DFT results

Calculations on a shorted capacitor of wurtzite Al0.67Sc0.33N (0001) between Pt(111) electrodes (8 cation planes thick, ordered alloy with zigzag chains of the rarer cation, at -2% biaxial strain, fcc Pt strained to fit the film, abrupt single-domain model, at the interface that the polarization points away from) with r2SCAN+rVV10 (remark: not checked against measurements) yield a number of contacts per unit area between film N and electrode Pt atoms of 11.3 per nm², a shortest contact distance between film N and electrode Pt atoms of 2.08 Å, a ⟨d⟩ of N(film)–Pt(electrode) contacts of 2.11 Å, a number of contacts per unit area between film Sc and electrode Pt atoms of 15.1 per nm², a shortest contact distance between film Sc and electrode Pt atoms of 2.70 Å and a ⟨d⟩ of Sc(film)–Pt(electrode) contacts of 3.33 Å. Calculations on a short-circuited Pt(111)/wurtzite AlN(0001)/Pt(111) capacitor (10 cation planes thick, fcc Pt strained to fit the film, abrupt single-domain model, at the interface that the polarization points away from) with r2SCAN+rVV10 (remark: not checked against measurements; an electrode reconstructed) yield a number of contacts per unit area between film N and electrode Pt atoms of 12.0 per nm², a shortest contact distance between film N and electrode Pt atoms of 2.16 Å, a ⟨d⟩ of N(film)–Pt(electrode) contacts of 2.16 Å, a number of contacts per unit area between film Al and electrode Pt atoms of 28.0 per nm², a shortest contact distance between film Al and electrode Pt atoms of 2.79 Å and a ⟨d⟩ of Al(film)–Pt(electrode) contacts of 3.00 Å.